Computed values

We ran r²SCAN molecular dynamics on the recoil ejection of HF from the surface of rearranged form of amorphous HfO2 with F, then modified (added HF: 5.0 per nm²) (whole HF group kicked along the outward surface normal, 1 F–Hf bond to the surface, group's F atom 2.49 Å below the topmost atom, 1.19 nm² cell, 0 K) (remark: not checked against measurements; may be off, as the trajectory didn't conserve energy well; a learned potential made the glass) and found that its estimated final outward KE of escaped HF following a recoil of 1.587 eV is 0.03 eV.